{"compound": "Si–CH2–Si(O) dimer capped with HO– (left) and –F (right) at a strain of +1.5%", "method": "Quantum ESPRESSO (PBE, equivalent core)", "O(1s) core-electron binding energy shift [eV]": -0.36, "Si 2p XPS shift of the right-hand atom [eV]": 1.86}
{"compound": "Ni2ErTb2", "space_group": "C2/m", "method": "DFT-r2SCAN", "remark": "4f moments left out", "magnetization M [μB/atom]": 0.00}
{"compound": "NiIn2", "space_group": "Fm-3m", "system": "(110) surface, no spin", "method": "r²SCAN+rVV10", "E_surf [J m⁻²]": 1.24}
{"compound": "InAlI4", "space_group": "C2/m", "method": "HSE06+D3", "average volume per atom [A^3/atom]": 35.4}